DFT results

Task: estimate the EAM (force field) result for monoclinic Ni2CuAl3 intermetallic in Pm ((100) biaxial strain, ε = +1.5%) (remark: doubtful: it relaxed to a cell whose proportions differ from the given one's by over 8%).
Answer: energy relative to the unstrained cell 2.398 meV/atom and mean in-plane stress, positive in tension 1.840 GPa

Q: What does PET-OMat-S (machine-learned potential) give for Ag5NiSn2 in Pmmn (-0.8% biaxial strain in the (100) plane)?
A: The energy relative to the unstrained cell is 0.723 meV/atom and the mean in-plane stress, positive in tension is -0.776 GPa.

Q: What does rev-vdW-DF2 give for PbHgS2 in P-6m2?
A: The energy of formation is -0.2 eV per atom.

Q: What does PET-OMat-S (machine-learned potential) give for a 2D sheet of MoTeSe?
A: The mean in-plane Young's modulus of the sheet is 66.11 N/m.

Q: What does PBEsol give for orthorhombic hafnium zirconium oxide (Hf3ZrO8) in Pmm2 (remark: without LO-TO splitting)?
A: The top optical phonon is 688 cm⁻¹.

Task: estimate the MACE-MPA-0 (machine-learned potential) result for monoclinic Ti3ZrSi2Ge2 in Pm.
Answer: shear modulus (Hill average) 84.76 GPa, Young's modulus (Hill average) 214.0 GPa, Poisson's ratio (Hill average) 0.262, longitudinal speed of sound in a polycrystal 6.849 km/s, transverse speed of sound in a polycrystal 3.888 km/s and elastic Debye temperature 509.1 K

Task: estimate the PBE result for CuZr in Cmcm.
Answer: density of states within about 0.2 eV of the Fermi level 0.920 states/eV per atom

Q: What does SCAN give for trigonal Si3GeSn2 in P3m1?
A: The volume is 25 Å³ per atom.